Formula; System; Theory; Remark; Thermodynamic threshold (T = 0 K) [eV]
gas-phase EI fragmentation CHF₂CHF₂ + e⁻ → [CHF₂]⁺ + CHF₂ + 2e⁻; parent molecule: 1,1,2,2-tetrafluoroethane; r2SCAN-D4//ωB97X-D3(BJ); -; 12.46
Pb(OH)₃⁻ formation through loss of neutral OH in DEA to gaseous Pb(OH)₄; -; B2GP-PLYP-D3(BJ)//ωB97X-D3(BJ); not checked against measurements; -1.31
dissociative electron capture by gaseous PtOF to give PtO + F⁻; -; B2GP-PLYP-D3(BJ)//ωB97X-D3(BJ); "not checked against measurements; a ground state's spin is unsure"; 0.33
the gas-phase dissociative electron attachment e⁻ + SiH(OEt)3 → SiH(OEt)2 + OEt⁻; -; r2SCAN-D4//ωB97X-D3(BJ); not checked against measurements; 3.35